{"formula": "SrZnSnF6", "sg": "P312", "xc": "DFT-r2SCAN", "Kurtz–Perry effective second-harmonic generation coefficient dKP [pm/V]": 0.40, "max. d_SHG (all polarizations parallel) [pm/V]": 0.57, "Miller's delta [pm/V]": 0.083}
{"formula": "Ba2TeSe", "sg": "Pmmn", "case": "n-type carriers", "xc": "r2SCAN + SOC", "Seebeck coefficient S at T = 600 K and doping concentration 1e+18 cm⁻³ [μV/K]": -584, "Seebeck coefficient S at T = 600 K and doping concentration 1e+19 cm⁻³ [μV/K]": -386, "Seebeck coefficient S at T = 600 K and doping concentration 1e+20 cm⁻³ [μV/K]": -198, "Seebeck coefficient S at T = 600 K and doping concentration 1e+21 cm⁻³ [μV/K]": -61}
{"formula": "HgCd3Te4", "sg": "P-43m", "xc": "DFT-r2SCAN", "fixed-lattice el-ph contribution to dE_g/dT at room temperature [meV/K]": -0.11, "fixed-lattice el-ph contribution to ΔEg(ZPR) [meV]": -27, "phonon-induced band gap shift at room temperature (fixed lattice, including zero-point motion) [meV]": -52}
{"formula": "CsTi2Cl7", "sg": "P2/c", "xc": "r2SCAN+U+rVV10", "root-mean-square displacement of Cs along one axis at 298 K [Å]": 0.157, "root-mean-square displacement of Ti along one axis at 298 K [Å]": 0.113, "root-mean-square displacement of Cl along one axis at 298 K [Å]": 0.139}
{"formula": "BiSc3(BO3)4", "sg": "R32", "xc": "DFT-r2SCAN", "formation energy relative to the convex hull [meV atom⁻¹]": 0.0, "E_coh [eV/atom]": 6.61, "D_calc [g/cm3]": 4.37, "ΔEf with SOC [eV/atom]": -2.924}
{"formula": "SrZn2Sb2", "sg": "P-3m1", "case": "n-type carriers", "xc": "r2SCAN + SOC", "remark": "The undoped crystal's own electrons and holes change the coefficient by 10 μV/K or more up to 10¹⁹ per cm³ at 300 K, up to 10¹⁹ at 600 K and up to 10²⁰ at 900 K, and the second set's often at heavier doping and lower temperature too. Those values hang on the overlap, and on giving electrons and holes the same relaxation time. r2SCAN can close a real gap. HSE06 gives these bands a gap of 0.13 eV", "Seebeck coefficient S at T = 600 K and doping concentration 1e+18 cm⁻³ [μV/K]": -41, "Seebeck coefficient S at T = 600 K and doping concentration 1e+19 cm⁻³ [μV/K]": -50, "Seebeck coefficient S at T = 600 K and doping concentration 1e+20 cm⁻³ [μV/K]": -60}
{"formula": "Zn2AlCr3Se8", "sg": "R-3m", "xc": "r2SCAN and PBEsol+U", "frequency of the strongest IR mode [cm-1]": 267, "intensity of the strongest IR band [km/mol]": 1234, "sum of infrared (IR) band intensities [km/mol]": 3180, "ωLO,max [cm-1]": 345}
{"formula": "CaCu3O4", "sg": "Cmmm", "case": "at 300 kelvin", "xc": "DFT-r2SCAN", "κL,a [W/m·K]": 7.7, "lattice thermal conductivity along [010] [W/m·K]": 7.0, "c-axis lattice thermal conductivity [W/m·K]": 3.5}